DFT results

[rev-vdW-DF2] AsPSeTeZr2 (Cm): E_mix (ref. Zr2As2TeSe and Zr2P2TeSe, both Imm2) = -0.433 meV/atom